Computed values

HSE predicts that rubidium hydrosulfide in P21/m (+1.5% biaxial strain in the (010) plane, other dimensions held) has a computed Eg^dir of 4.168 eV.
r²SCAN gives AlMoB4 in P6/mmm a lowest zone-center optical phonon frequency (negative if imaginary) of 143.9 cm⁻¹.
HSE12s gives CdPb2S2Se in P-3m1 (at 2 GPa) a computed band gap Eg of 1.04 eV.
GGA-PBEsol predicts that RhIrHfMg in F-43m has a ΔHf of -0.81 eV atom⁻¹.
GGA-PBEsol predicts that Hf5Zn in P-62m has an electronic density of states near the Fermi level (within about 0.2 eV) of 0.792 states/eV per atom, a Hill shear modulus of 55.70 GPa, a modulus of elasticity (Hill average) of 143.0 GPa, an elastic constant C11 of 183.1 GPa, an elastic constant C12 of 63.26 GPa and an elastic constant C13 of 75.93 GPa.
HSE gives BeMgGe2As4 in I-4 a me* of 0.21 m_0.
DD-PBE0 predicts that SnSiS2Se2 in C2 has a computed band gap Eg of 3.02 eV.
GLLB-SC predicts that BCT-zinc oxide has a computed Eg^dir of 2.353 eV. In the lab, ZnO (wurtzite, P63mc) shows a band gap of 3.4 eV (300 K).
sX-LDA gives Ti2MoAu in Fm-3m an electronic density of states near the Fermi level (within about 0.2 eV) of 0.803 states/eV per atom and an average Fermi velocity of 3.803 10⁵ m/s.
r²SCAN predicts that Hg3CdMgS5 in R3m (remark: without LO-TO splitting) has a highest optical phonon frequency at Γ of 359 cm⁻¹.
vdW-DF-cx predicts that Mg3Te2S in Cc (at 1.5 GPa) has an atomic volume of 29.2 Å3/atom.
PET-MAD-S 1.6 (machine-learned potential) gives Ba3SeTe2 in Immm a ΔHf of -2.24 eV atom⁻¹.
PET-MAD-S 1.6 (machine-learned potential) gives AlGa2InSb4 in I-4 a Hill shear modulus of 25.30 GPa, a modulus of elasticity (Hill average) of 64.31 GPa, an elastic constant C11 of 70.05 GPa, an elastic constant C12 of 35.49 GPa, an elastic constant C13 of 35.53 GPa and an elastic constant C33 of 68.11 GPa.
MACE-MPA-0 (machine-learned potential) gives Ta3W5N8 in C2/m a ΔHf of -0.50 eV atom⁻¹.
rMS-RPBEl gives AgInSnTe3Se in P1 a computed Eg^dir of 0.787 eV.
PET-MAD-S 1.6 (machine-learned potential) predicts that Bi2PS in R-3m (remark: doubtful: it relaxed to a cell whose proportions differ from the given one's by over 8%; without LO-TO splitting) has a highest optical phonon frequency at Γ of 231 cm⁻¹.